Calculated properties

r2SCAN+rVV10 gives Si(100)-(2×1):H (one H on each dimer atom) with 5.1 H per nm² replaced by I (1.18 nm² slab cell) (remark: this method missed its lab check on level shifts) a shift of the vacuum level from the unmodified surface (against the potential deep in the slab) of 0.53 eV. harmonic transition-state theory on RPBE//rev-vdW-DF2 gives the reaction MoCp(CO)2(NO)* + H* → Mo(CO)2(NO)* + CpH* on Mo(110) precovered with 4.6 H per nm² (slab cell with a surface area of 1.75 nm²) (remark: the barrier may be too high, as the path starts above the reactants' lowest state; the path may rise further; only an estimate, as no saddle converged; may be too fast, as any rise to the separated fragments isn't counted; further bonds break past the saddle) a log10 of the forward rate constant in s⁻¹ (200 °C, per site at unit coverages) of -20.0, a log10 of the forward rate constant in s⁻¹ (300 °C, per site at unit coverages) of -13.8 and a log10 of the forward rate constant in s⁻¹ (400 °C, per site at unit coverages) of -9.4. r2SCAN+rVV10 gives polar orthorhombic (Pca21) HfO₂ with Lu on 6.25% of the cation sites and Nb on 6.25% of the cation sites (zero stress, single Hf₂₈Lu₂Nb₂O₆₄ SQS, single domain, axis 1 ∥ long axis, axis 3 ∥ P (fluorite reference)) (remark: not checked against measurements) an elastic constant C44 of 95 GPa, an elastic constant C55 of 96 GPa and an elastic constant C66 of 137 GPa. transition-state theory on ωB97M-V//r2SCAN+rVV10 gives butanethiol adsorbed on beta-Si₃N₄ (0001) with 6.0 OH and 6.0 NH groups per nm² (in-plane cell area 1.50 nm²) (remark: not checked against measurements; the slab has a lower form) a Arrhenius activation energy of molecular desorption (250 °C) of 0.53 eV, a log10 of the rate constant of molecular desorption in s⁻¹ (150 °C) of 10.6, a log10 of the rate constant of molecular desorption in s⁻¹ (250 °C) of 11.9 and a log10 of the rate constant of molecular desorption in s⁻¹ (350 °C) of 12.7. transition-state theory on r2SCAN+rVV10 predicts that tetraisopropoxohafnium adsorbed on a full inhibitor layer of bis(dimethylamino)dimethylsilane (bound by SiMe2(NMe2)2 → SiC4H12N* + C2H6N*; 1.3 per nm²) on clean W(110) (lateral cell area 1.48 nm², under 10 Pa of gas) (remark: not checked against measurements; with estimated vibrations) has a log10 of the equilibrium fractional coverage by the intact molecule, ignoring reactions (250 °C) of -7.5. r2SCAN with HSE06 band edges predicts that Fe in an interstitial position (Feᵢ) in cubic gallium monoarsenide (remark: a lower state may be missing; such peaks were too low in GaN) has an emission peak if radiative (hole capture at charge 0) of 0.85 eV. r2SCAN+rVV10 gives Ni(EtCp)2 adsorbed on α-cristobalite SiO2(101) with 4.9 single silanols per nm² (molecular adsorbate, areal density 0.61 nm⁻²) (remark: this method missed its lab check) an adsorption energy (negative if bound) of -0.92 eV. LAK on r2SCAN geometries predicts that an In atom (with a share of the trapped electrons; neighbours O at 2.08, 2.11, 2.19 and 2.45 Å; nearest metal In at 2.73 Å; 3.54 Å from the defect) at interstitial H (charge -1; as a hydroxyl; nearest metals In at 2.6 Å, In at 2.7 Å, In at 2.8 Å, In at 2.9 Å and In at 3.0 Å) in amorphous In2O3 (remark: such values missed their lab check, which had only other elements; a learned potential made the glass; metals trap two of the electrons, and in HSE06 such forms are almost never as stable as charge +1; includes a lasting rearrangement of the glass) has a quadrupole coupling C_Q of ¹¹⁵In of -305 MHz and a field-gradient asymmetry η of 0.44. r2SCAN+rVV10 gives a substrate-free HfO₂ film with a thickness of 3 cation layers, cut parallel to the (111) plane of the polar Pca21 crystal (polar c axis, 45 Å² surface cell with 4 H₂O adsorbed per face and 1 H⁺ moved from the P+ face to the P− face) (remark: not checked against measurements) a surface energy (mean of both faces, relative to the crystal and free H2O at 0 K) of -0.31 J/m², an energy relative to the bulk monoclinic (P21/c) phase and free H2O at 0 K of -98.1 meV per cation, an energy of the crystal that it was cut from relative to the bulk monoclinic (P21/c) phase of 44.8 meV per cation and an energy change from the bare film (per cell, taking up H2O, negative if favorable) of -11.131 eV. CCSD(T)//ωB97X-D3(BJ) predicts that dissociative electron attachment to gas-phase SiCl₂(OSiH₃) yielding Cl⁻ and SiCl(OSiH₃) (remark: not checked against measurements) has a thermochemical threshold energy at 0 K of -0.81 eV. HSE06 on r2SCAN geometries gives an O atom (neighbours Ga at 1.88 Å (which has 4 O), Zn at 1.98 Å (3 O), Zn at 2.04 Å (4 O), In at 2.37 Å (5 O); 3.19 Å from the defect) at an O vacancy (charge +1; the missing O was bonded to 1 In and 2 Zn; nearest metals Zn at 1.9 Å, Zn at 2.0 Å, In at 2.7 Å, Ga at 3.6 Å and Zn at 3.6 Å) in InGaZnO₄ (amorphous, quench rate = 270 K/ps) (remark: a learned potential made the glass; this form is never the stable one in HSE06) a net s spin on the atom (in its PAW sphere) of 0.006 electrons and a net p spin on the atom (in its PAW sphere) of 0.043 electrons. harmonic transition-state theory on optB88-vdW//rev-vdW-DF2 predicts that the reaction TaCp2* → Ta(cyclo[CCHCHCHCH])(Cp)* + H* on Si-terminated TaSi2(10-12) (remark: the same calculation in rev-vdW-DF2 missed its lab check on barriers; the surface itself rearranges) has a log10 of the forward rate constant in s⁻¹ (200 °C) of 10.1, a log10 of the forward rate constant in s⁻¹ (300 °C) of 10.5, a log10 of the forward rate constant in s⁻¹ (400 °C) of 10.8 and a log10 of the backward rate constant in s⁻¹ (300 °C, per site at unit coverages) of 2.5. rev-vdW-DF2//r2SCAN+rVV10 gives the reaction HfCl4 → HfCl3* + Cl* at a full inhibitor layer of aniline (bound by aniline → C6H6N* + ½ H2; 4.3 per nm²) on pristine (110) surface of NiAl (in-plane cell area 0.92 nm²) (remark: not checked against measurements; the inhibitors move aside, over an unknown barrier; the top may be a constrained point on the way into the layer) a transition-state energy (relative to the separated reactants) of 0.95 eV, an activation barrier (from the adsorbed state) of 1.26 eV and a shift of the transition-state energy by the inhibitor (inhibited less uninhibited surface, each at its best site) of 1.90 eV. r2SCAN predicts that an O atom (neighbours Ga at 1.95 Å (which has 5 O), Ga at 2.09 Å (5 O), In at 2.13 Å (4 O), In at 2.32 Å (6 O); 2.85 Å from the defect) at interstitial H (charge -1; as H on metal; nearest metals In at 1.8 Å, In at 2.6 Å, In at 3.2 Å, In at 3.4 Å and Ga at 3.4 Å) in In-Ga-Zn oxide (amorphous, 1:2:1 metal atomic ratio) (remark: not checked against measurements; a learned potential made the glass; usually not the lowest form at this charge; without the cell's charged background, about 0.2 eV higher per unit of positive charge; with the core hole its sign may differ) has an initial-state O 1s binding-energy shift (relative to its element's mean in the defect-free film) of 0.02 eV and an initial-state O 1s binding-energy shift (relative to the same atom without the defect) of 0.39 eV. r2SCAN-D4//ωB97X-D3(BJ) gives dissociative electron capture by gaseous W(C₆H₆)(CO)₂ to form the W(CO)₂⁻ anion and neutral C₆H₆ (remark: not checked against measurements) a thermochemical threshold energy at 0 K of 1.75 eV. scalar-relativistic r2SCAN gives an isolated pair of neutral Rb and I atoms (lowest electronic state found, spin-unrestricted) an expectation value of S² (0.3 Å apart) of 2.02, an expectation value of S² (0.35 Å apart) of 2.01, an expectation value of S² (0.4 Å apart) of 0.00, an expectation value of S² (0.45 Å apart) of 2.00, an expectation value of S² (0.5 Å apart) of 12.01 and an expectation value of S² (0.6 Å apart) of 2.01. rev-vdW-DF2//r2SCAN+rVV10 gives the reaction HF(g) → HF(surface, split or whole) on 4H-SiC(0001), with one H on each top Si atom, after adsorbing 2.0 HF per nm² (0.98 nm² slab cell) (remark: r2SCAN+rVV10 missed its lab check on metals; a rebuilt layer, which a real surface needn't reach; on the hexagonally stacked one of this polytype's two terraces) a mean reaction energy (from zero up to this coverage) of -0.84 eV and a mean reaction energy (from 1.0 per nm² up to this coverage) of -1.72 eV. LAK on r2SCAN geometries predicts that an O atom (bonded to 1 In and 3 Zn at 1.95 to 2.09 Å) in amorphous In-Ga-Zn oxide (In:Ga:Zn = 1:1:4) (defect-free, quenched sample 3) (remark: such values missed their lab check; a learned potential made the glass) has a quadrupole coupling C_Q of ¹⁷O of 4.12 MHz. r2SCAN+rVV10 predicts that the ligand transfer F* + Hacac → acac* + HF, which hands acac to a top Al atom (originally bonded to 3 O and 3 F) on α-Al₂O₃(0001) slab with a fluorinated surface holding 15.3 F per nm² (1.37 nm² slab cell) (remark: the saddle may be that of another motion) has a O-Al distance at the transition state (a bond that the reaction forms) of 1.84 Å, a H-F distance at the transition state (a bond that the reaction forms) of 0.96 Å, a H-O distance at the transition state (a bond that the reaction breaks) of 2.44 Å and a lower bound on the transition state's imaginary frequency of 124 cm-1. harmonic transition-state theory on rev-vdW-DF2 predicts that the reaction AlH* → Al* + H* on Al-terminated θ-CuAl2(001) (remark: this method missed its lab check on barriers) has a log10 of the forward rate constant in s⁻¹ (200 °C) of 9.1, a log10 of the forward rate constant in s⁻¹ (300 °C) of 9.8, a log10 of the forward rate constant in s⁻¹ (400 °C) of 10.4 and a log10 of the backward rate constant in s⁻¹ (300 °C, per site at unit coverages) of 9.8. r2SCAN gives the C54 TiSi2(001) / 7 atomic planes of Ti-terminated rock-salt TiN(111) / C54 TiSi2(001) junction (bottom layer first, surface-cell ratio 3:7:3, strain ≤ 3%, close-packed rows twisted 18° at the lower interface and 18° at the upper, axes ordered a < b < c) (remark: this method missed its lab check; an idealized interface) a work of adhesion (between the TiN and the upper TiSi2) of 3.87 J/m². PBEsol gives isolated Ru(ads) on biaxially strained Ti(0001) (ε = −1.5%, compressive) (remark: the program warned about an electronic state) a distance to the nearest Ti atom (at the easiest hop's saddle) of 2.23 Å, a height above the clean surface's outermost atom (at the easiest hop's saddle) of 1.57 Å and a magnitude of its Hirshfeld spin moment (at the easiest hop's saddle) of 0.01 μB. PBEsol gives planar-constrained hexagonal h-Al₀.₆₇Sc₀.₃₃N with 4.17% of the cations replaced by B (zero pressure, one Al₃₀Sc₁₆B₂N₄₈ SQS) (remark: not checked against measurements) a lattice constant a of 3.406 Å and a lattice constant c of 4.321 Å. r2SCAN ΔSCF on r2SCAN+rVV10 geometries gives a surface Al atom (bonded to 3 N, and to O of the adsorbate; 0.1 Å above the adsorbate-free surface's top heavy atom) beside reacted MoO2Cl2 (split into ClMoO2 (on Al and N) and Cl (on Al)) on bare, unpassivated (101̄0) AlN (θ = 1.08 nm⁻²) (remark: its lab check passed, but had no case like this; its calibration, in a metal, may not carry over; other products may be lower) a core-level Al 2p3/2 binding energy (from the vacuum level of the adsorbate-free surface, calibrated to one measured line) of 78.34 eV. rev-vdW-DF2 gives the saddle-point configuration for an inward C hop at the Si-terminated Mo₃Si(110) surface (1.5 carbon atoms nm⁻², on the path linking the energetically preferred surface and subsurface (to 2.15 Å depth) positions) a height of C above the clean surface's top atoms of -0.04 Å, a distance from C to the nearest Si of 1.81 Å, a distance from C to the nearest Mo of 1.96 Å and a Bader charge of C of -1.51 e. rev-vdW-DF2 predicts that CH adsorbed on the Ru(0001) surface precovered with 5.9 × 10^14 N atoms/cm² (slab cell with a surface area of 1.02 nm²) has a shortest bond from adsorbate C to surface Ru of 2.00 Å and a C-H bond length within the adsorbate of 1.10 Å. r2SCAN+rVV10 gives perovskite SrTiO₃ with 1 Ti replaced by In and 1 O by F in a supercell of 4 formula units (lowest-energy config. found, stress = 0, SG P1, pseudocubic a ≤ b ≤ c) (remark: not checked against measurements; omits the quantum motion that keeps real SrTiO3 non-polar; includes local shifts around the defects) a mean polar displacement of Ti along a of 0.014 Å, a mean polar displacement of Ti along b of 0.001 Å and a mean polar displacement of Ti along c of 0.066 Å. PBEsol ΔSCF on r2SCAN+rVV10 geometries gives a Si atom (in C3H9Si; bonded to 3 C, and to O of the surface) of the adsorbed product of the step O-H* + SiMe3(NMe2) → O-SiMe3* + HNMe2 on Si₀.₅Ge₀.₅(100) with all dimers as OH–Si–Ge–H, alternating in orientation along the row (θ = 0.82 nm⁻²) (remark: not checked against measurements; one random arrangement of the alloy; the product may have lower forms) a core-level Si 2p3/2 binding-energy shift (relative to Si bonded to N and 3 C in gaseous SiMe3(NMe2)) of -0.41 eV. PBEsol gives Ru at a substitutional site (RuPt) in fcc platinum (remark: this method missed its lab check) an isotropic principal value of the elastic dipole (positive if it expands the crystal) of -3.1 eV. PBEsol (partly with r2SCAN force constants) + T-matrix and Boltzmann transport predicts that W on C's site in C in Fd-3m (neutral, 2 unpaired electrons, 1e20 defects/cm³) (remark: the same calculation in r2SCAN missed its lab check; leaves out scattering by the defect's spin or reorientation; from a small supercell, whose images affect the defect strongly) has a mean phonon-defect scattering rate from the force-constant change alone (4 THz) of 0.72 ns⁻¹, a mean phonon-defect scattering rate from the force-constant change alone (6 THz) of 4.2 ns⁻¹, a mean phonon-defect scattering rate from the force-constant change alone (8 THz) of 18 ns⁻¹, a mean phonon-defect scattering rate from the force-constant change alone (12 THz) of 330 ns⁻¹, a mean phonon-defect scattering rate from the force-constant change alone (16 THz) of 190 ns⁻¹ and a mean phonon-defect scattering rate from the force-constant change alone (24 THz) of 110 ns⁻¹. detailed balance with unit sticking on optB88-vdW//rev-vdW-DF2 gives SiFI₃ on Co/Si-terminated CoSi(100) (remark: the same calculation in rev-vdW-DF2 missed its lab check on binding energies) a log10 of the desorption rate constant in s⁻¹ (200 °C) of -12.4, a log10 of the desorption rate constant in s⁻¹ (300 °C) of -7.3 and a log10 of the desorption rate constant in s⁻¹ (400 °C) of -3.7. r2SCAN predicts that an O atom (bonded to 4 In; 3.67 Å from the defect) at an O vacancy holding two H (charge 0; as two H on metals; the missing O was bonded to 4 In; nearest metals In at 2.1 Å, In at 2.2 Å, In at 2.3 Å, In at 2.3 Å and In at 3.4 Å) in In-Ga-Zn oxide (amorphous, 10:1:1 metal atomic ratio) (remark: such values missed their lab check; a learned potential made the glass) has a quadrupole coupling C_Q of ¹⁷O of 2.59 MHz and a field-gradient asymmetry η of 0.48.